Task: estimate the r2SCAN+rVV10 result for CrF2 (P21/c).
Answer: cohesive energy 4.55 eV per atom
As measured, CrF2 (P21/c) has a cohesive energy of 4.75 eV per atom (heats of formation).